Calculated properties

MACE-MPA-0 (machine-learned potential) predicts that LiSb3O4Cl2 (Amm2) has an atomic volume of 17.2 Å^3/atom.
PBEsol predicts that Ba2SrNa (Cmmm) (on the lattice of Ba2SrCa) has an electron-phonon mass enhancement parameter λ of 0.447 and an electron mean free path at 300 K of 4.042 nm.
r2SCAN gives Hg2Zn3S2Te3 (Imm2) (-2% axial strain in the [100] direction) a strain energy E_s of 2.149 meV/atom and a uniaxial stress σ (positive in tension) of -1.272 GPa.
HSE06 gives InAl3N4 (Amm2) (-1.6% uniaxial strain along [100]) a calculated lowest direct band-gap energy E_dir of 3.120 eV.
r2SCAN gives In3AlSb2As2 (R3m) ((0001) biaxial strain, ε = +2.4%) a mean density of states in a window of roughly ±0.2 eV centred on E_F of 0.030 states/eV per atom, a strain energy E_s of 11.08 meV/atom and a mean in-plane normal stress in the tension-positive convention of 2.355 GPa.
r2SCAN gives Pb2Cd2SeTe3 (Pm) a directionally averaged hole effective mass (harmonic mean) of 0.695 m_e.
PBEsol predicts that NiAu3 (P4/mmm) has a mean density of states in a window of roughly ±0.2 eV centred on E_F of 0.627 states/eV per atom, an average Fermi velocity of 4.271 10⁵ m/s, an isotropically averaged Drude plasma energy of 5.854 eV, an ab-plane unscreened plasma frequency of 5.796 eV, a c-axis Drude plasma frequency of 5.967 eV and a ρ × λ (directional average) of 10.05 10⁻¹⁶ Ω m².
r2SCAN+D4 gives ZnAlBO4 (I-4) (remark: without LO-TO splitting) a top zone-centre optical mode of 941 cm⁻¹.